1. MgZrAs2Se6 (space group P21/c): r²SCAN+rVV10 volume per atom 25 Å³ per atom
2. Fe4Si5O5(PO4)(P2O7)5 (space group P1): r²SCAN+U volume per atom 12 Å³ per atom